Computed values

1. o-HfO2 (space group Pca21, #29), aluminum on the hafnium site next to lanthanum on the hafnium site (Al_Hf–La_Hf): PBE0 binding energy of the complex (isolated defects minus complex) for Al_Hf¹⁻ + La_Hf¹⁻ → (Al_Hf-La_Hf)²⁻ 0.21 eV
2. alpha-quartz SiO2 (space group P3221, #154), boron on the silicon site next to zirconium on the silicon site (B_Si–Zr_Si): r2SCAN (remark: the host may rearrange around B_Si–Zr_Si(+1)) binding energy of the complex (isolated defects minus complex) for B_Si¹⁺ + Zr_Si⁰ → (B_Si-Zr_Si)¹⁺ 0.44 eV
3. monoclinic ZrO2 (space group P21/c), La on Zr's site next to Ta on Zr's site: HSE06 binding energy of the complex (isolated defects minus complex) for La_Zr⁰ + Ta_Zr¹⁺ → (La_Zr-Ta_Zr)¹⁺ 0.13 eV, binding energy of the complex (isolated defects minus complex) for La_Zr¹⁻ + Ta_Zr¹⁺ → (La_Zr-Ta_Zr)⁰ 0.29 eV, binding energy of the complex (isolated defects minus complex) for La_Zr¹⁻ + Ta_Zr⁰ → (La_Zr-Ta_Zr)¹⁻ 0.13 eV
4. alpha-Al2O3 (space group R-3c), C on Al's site next to interstitial H: PBE0 (remark: C_Al–H_i(-2) has rearranged away from the named sites) binding energy of the complex (isolated defects minus complex) for C_Al¹⁻ + H_i¹⁻ → (C_Al-H_i)²⁻ 3.72 eV